When AgYSSe [Cmm2, #35] is calculated with LDA, the computed band gap is 0.8 eV.
We ran HSE06 on Ti3S3Se2Te [P3m1] and found that its computed band gap is 0.0 eV.
We ran HSE06 on B4PAs2Sb [R3m, #160] (+1% biaxial strain in the (11-20) plane) and found that its computed band gap is 1.0 eV.
We ran r²SCAN+D3(BJ) on ZnSe and found that its computed band gap is 1.9 eV. In the lab, ZnSe (F-43m) shows a band gap of 2.58 eV (298 K).
We ran PBEsol on ScMoFe4 [F-43m] and found that its computed band gap is 0.0 eV.
We ran LDA on Au2CaBaP2 [P-3m1, #164] and found that its computed band gap is 0.0 eV.
We ran HSE06 on KRbLaBiSe4 [P2/m] and found that its computed band gap is 2.4 eV.
When In4GaP4As [I-4m2] (at 1 GPa) is calculated with vdW-DF3-opt2, the computed band gap is 0.4 eV.
When Sn2GaLiO6 [R3, #146] is calculated with HSE06, the computed band gap is 3.9 eV.
When Sc3TaO7 [C2221] is calculated with HSE06, the computed band gap is 5.1 eV.
When Sr3BaCl4F4 [I4mm, #107] is calculated with HSE06, the computed band gap is 5.6 eV.
When GeH3Cl [Cmc21, #36] (at 4.5 GPa) is calculated with evGW@r²SCAN, the computed band gap is 7.9 eV.
We ran HSE06 on WYbO4 [Cmmm, #65] and found that its computed band gap is 0.0 eV.
We ran rev-vdW-DF2 on Bi2Mg6N [Fm-3m, #225] and found that its computed band gap is 0.0 eV.
When GaZn2SrSi [I4mm, #107] (+1.6% uniaxial strain along [100]) is calculated with optB86b-vdW, the computed band gap is 0.0 eV.
We ran HSE06 on Ru2TiHf [Fm-3m, #225] (+1.2% biaxial strain in the (001) plane) and found that its computed band gap is 0.0 eV.